Calculated properties

We ran r2SCAN+rVV10 on a 2D sheet of 1T-tin(IV) selenide (N = 2 layers) and found that its conduction band minimum below the vacuum level is 5.34 eV. As measured, SnSe2 (P-3m1) has an electron affinity of 5.18 eV (n-type).